Simulation summary

When a Ga atom (bonded to 4 O; 2.52 Å from the defect) at an O vacancy (charge +2; the missing O was bonded to 1 In and 2 Ga; nearest metals In at 2.0 Å, Ga at 2.3 Å, Ga at 2.5 Å, Ga at 3.5 Å and Ga at 3.7 Å) in amorphous In-Ga-Zn oxide (In:Ga:Zn = 2:3:1) is calculated with r²SCAN (remark: such values missed their lab check; a learned potential made the glass; includes a lasting rearrangement of the glass), the ⁷¹Ga quadrupolar coupling constant C_Q is 21.3 MHz and the asymmetry parameter of the nuclear quadrupole interaction is 0.78.

When a Ga atom (bonded to 4 O; 2.06 Å from the defect) at an O vacancy with two H 2.7 and 4.2 Å away (charge +2; as one H on metal and a hydroxyl; the missing O was bonded to 3 Ga; the metals nearest to the vacant site are Ga at 2.0 Å, Ga at 2.1 Å, Ga at 2.4 Å, Ga at 2.8 Å and Ga at 3.4 Å) in a-GaZnO (Ga:Zn = 5:1) is calculated with LAK on r²SCAN geometries (remark: such values missed their lab check; a learned potential made the glass), the ⁷¹Ga quadrupolar coupling constant C_Q is 18.3 MHz.

When a Ga atom (bonded to 4 O; 3.64 Å from the defect) at interstitial H (charge +1; as a hydroxyl; nearest metals Ga at 2.3 Å, Zn at 2.4 Å, Ga at 2.5 Å, Ga at 2.5 Å and Zn at 2.6 Å) in a-GaZnO (Ga:Zn = 2:1) is calculated with LAK on r²SCAN geometries (remark: such values missed their lab check; a learned potential made the glass), the ⁷¹Ga quadrupolar coupling constant C_Q is -15.9 MHz.

We ran LAK on r²SCAN geometries on a Ga atom (bonded to 4 O at 1.83 to 1.90 Å) in a-InGaO (In:Ga = 1:2) (quenched sample no. 7, free of defects) (remark: such values missed their lab check; a learned potential made the glass) and found that its ⁷¹Ga quadrupolar coupling constant C_Q is -23.5 MHz.

We ran HSE06 on r²SCAN geometries on a Ga atom (bonded to 4 O; 3.94 Å from the defect) at interstitial H (charge -1; as a hydroxyl; nearest metals Zn at 2.3 Å, Zn at 2.5 Å, Zn at 2.5 Å, Zn at 2.6 Å and Zn at 2.9 Å) in a-In–Ga–Zn–O with cation ratio In:Ga:Zn = 1:1:4 (remark: such values missed their lab check; a learned potential made the glass; metals trap two of the electrons, and in HSE06 such forms are almost never as stable as charge +1; includes a lasting rearrangement of the glass) and found that its ⁷¹Ga quadrupolar coupling constant C_Q is 20.4 MHz.

We ran LAK on r²SCAN geometries on a Ga atom (bonded to 5 O at 1.84 to 1.92 Å) in a-InGaO (In:Ga = 1:5) (quenched sample no. 7, free of defects) (remark: such values missed their lab check; a learned potential made the glass) and found that its ⁷¹Ga quadrupolar coupling constant C_Q is 16.8 MHz.

When a Ga atom (bonded to 4 O; 3.82 Å from the defect) at an O vacancy (charge 0; the missing O was bonded to 1 Ga and 3 Zn; nearest metals Zn at 1.6 Å, Zn at 1.6 Å, Zn at 1.9 Å, Ga at 2.2 Å and Ga at 3.2 Å) in a-GaZnO (Ga:Zn = 1:1) is calculated with LAK on r²SCAN geometries (remark: such values missed their lab check; a learned potential made the glass), the ⁷¹Ga quadrupolar coupling constant C_Q is 14.7 MHz.

When a Ga atom (bonded to 5 O; to 4 O without the defect; 3.31 Å from the defect) at an O vacancy (charge +2; the missing O was bonded to 2 In and 2 Zn; nearest metals Zn at 2.2 Å, In at 2.2 Å, Zn at 2.6 Å, In at 2.6 Å and Ga at 3.3 Å) in a-In–Ga–Zn–O with cation ratio In:Ga:Zn = 5:1:6 is calculated with LAK on r²SCAN geometries (remark: such values missed their lab check; a learned potential made the glass), the ⁷¹Ga quadrupolar coupling constant C_Q is -13.2 MHz.

We ran r²SCAN on a Ga atom (bonded to 4 O; 3.73 Å from the defect) at an O vacancy holding one H (charge +1; as H on metal; the missing O was bonded to 2 In and 1 Ga; nearest metals Ga at 1.7 Å, In at 2.4 Å, In at 2.6 Å, In at 3.3 Å and In at 3.6 Å) in a-In–Ga–Zn–O with cation ratio In:Ga:Zn = 4:1:1 (remark: such values missed their lab check; a learned potential made the glass) and found that its ⁷¹Ga quadrupolar coupling constant C_Q is 10.7 MHz and its asymmetry parameter of the nuclear quadrupole interaction is 0.74.

When a Ga atom (bonded to 4 O at 1.84 to 1.88 Å) in a-GaZnO (Ga:Zn = 1:5) (quenched sample no. 4, free of defects) is calculated with LAK on r²SCAN geometries (remark: such values missed their lab check; a learned potential made the glass), the ⁷¹Ga quadrupolar coupling constant C_Q is 7.5 MHz.

When a Ga atom (bonded to 4 O; 2.58 Å from the defect) at an O vacancy holding two H (charge +2; as one H on metal and a hydroxyl; the missing O was bonded to 1 In, 1 Ga and 1 Zn; nearest metals Ga at 2.1 Å, Zn at 2.2 Å, In at 2.7 Å, Ga at 2.8 Å and Zn at 3.1 Å) in a-In–Ga–Zn–O with cation ratio In:Ga:Zn = 1:4:1 is calculated with r²SCAN (remark: such values missed their lab check; a learned potential made the glass), the ⁷¹Ga quadrupolar coupling constant C_Q is 22.1 MHz and the asymmetry parameter of the nuclear quadrupole interaction is 0.86.

We ran r²SCAN with semicore states on a Ga atom (bonded to 4 O at 1.82 to 1.86 Å) (the 2nd highest in coupling of 3 such) in a-In–Ga–Zn–O with cation ratio In:Ga:Zn = 1:3:2 (quenched sample no. 8, free of defects) (remark: such values missed their lab check; a learned potential made the glass; the sign means little, as η is near 1) and found that its ⁷¹Ga quadrupolar coupling constant C_Q is 15.0 MHz.

We ran r²SCAN with semicore states on a Ga atom (bonded to 5 O at 1.90 to 1.99 Å) in a-InGaO (In:Ga = 1:1) (quenched sample no. 7, free of defects) (remark: such values missed their lab check; a learned potential made the glass) and found that its ⁷¹Ga quadrupolar coupling constant C_Q is 21.2 MHz.

We ran r²SCAN on a Ga atom (bonded to 4 O; 2.24 Å from the defect) at interstitial H (charge -1; as a hydroxyl; nearest metals Zn at 2.2 Å, Ga at 2.2 Å, In at 2.7 Å, Zn at 2.8 Å and Ga at 3.1 Å) in a-In–Ga–Zn–O with cation ratio In:Ga:Zn = 1:2:1 (remark: such values missed their lab check; a learned potential made the glass; metals trap two of the electrons, and in HSE06 such forms are almost never as stable as charge +1) and found that its ⁷¹Ga quadrupolar coupling constant C_Q is -19.3 MHz and its asymmetry parameter of the nuclear quadrupole interaction is 0.17.

When a Ga atom (bonded to 4 O; 3.27 Å from the defect) at interstitial H (charge -1; as H on metal; nearest metals In at 1.8 Å, In at 1.9 Å, Zn at 3.0 Å, In at 3.2 Å and Ga at 3.2 Å) in amorphous In-Ga-Zn oxide (In:Ga:Zn = 3:2:1) is calculated with LAK on r²SCAN geometries (remark: such values missed their lab check; a learned potential made the glass; usually not the lowest form at this charge; includes a lasting rearrangement of the glass), the ⁷¹Ga quadrupolar coupling constant C_Q is 21.3 MHz.

We ran HSE06 on r²SCAN geometries on a Ga atom (bonded to 4 O; 3.43 Å from the defect) at an O vacancy (charge +2; the missing O was bonded to 1 In, 1 Ga and 1 Zn; nearest metals In at 2.3 Å, Zn at 2.7 Å, Zn at 2.7 Å, Ga at 3.2 Å and Ga at 3.4 Å) in a-In–Ga–Zn–O with cation ratio In:Ga:Zn = 4:2:3 (remark: such values missed their lab check; a learned potential made the glass; includes a lasting rearrangement of the glass) and found that its ⁷¹Ga quadrupolar coupling constant C_Q is 20.2 MHz.